Computed values

Crystal & Symmetry & Theory & Computed Kane energy of the transition across the least direct gap [eV] \\
\hline
monoclinic GeS & No. 12 & r2SCAN+rVV10 & 0.23 \\
rhombohedral LuGaSeS & No. 160 & DFT-r2SCAN & 1.18 \\